DFT results

According to r²SCAN+rVV10, a substrate-free Hf0.5Zr0.5O2 film with a thickness of 5 cation layers, cut parallel to the (111) plane of the polar Pca21 crystal (polar axis c, Hf and Zr in alternate planes, at +1.5% biaxial strain, with 1 × (OH⁻ added on the positive face and H⁺ added on the negative face) per 47 Å² cell) (remark: not checked against measurements; sensitive to the arrangement of H; the k-mesh can miss a band edge) has an electron affinity of the P+ face measured from the bulk E_C of 2.48 eV and an E_vac − E_CBM(bulk) at the negative polar face of 1.79 eV.
At the one-shot HSE06 on r²SCAN+rVV10 orbitals and geometries level, a free-standing (110) film of 10 cation layers cut from polar orthorhombic (Pca21) HfO2 (polar axis c, bare) (remark: not checked against measurements; the k-mesh can miss a band edge) shows an electron affinity measured from the bulk E_C to the mean of the two surface vacuum levels of 0.73 eV.
At the r²SCAN+rVV10 level, a free-standing (001) film of 6 cation layers cut from tetragonal (P42/nmc) ZrO2 (indexed on a 3.6 × 3.6 × 5.2 Å cell, with 1 × (O added as a peroxide) on each face per 26 Å² cell) (remark: not checked against measurements; the k-mesh can miss a band edge) shows an electron affinity measured from the bulk E_C to the mean of the two surface vacuum levels of 3.62 eV.